First-principles data

Formula & Space group & Method & Result \\
\hline
CaMgPt2Ga4 & Amm2 & r²SCAN & states at Fermi level with spin-orbit coupling 0.32 per eV per atom \\
Bi5 Ti1 Y3 & P6$_{3}$/mcm, #193 & r²SCAN+rVV10 & formation energy -0.8 eV/atom \\
In1 Rh1 Sc4 & F-43m, #216 & r²SCAN & net magnetic moment 0.1 μB/atom \\
TaNb & P21/m & r²SCAN & elastic constant (C11) 249 GPa; elastic constant (C12) 159 GPa; elastic constant (C13) 157 GPa; elastic constant (C22) 248 GPa; elastic constant (C23) 158 GPa; elastic constant (C33) 252 GPa \\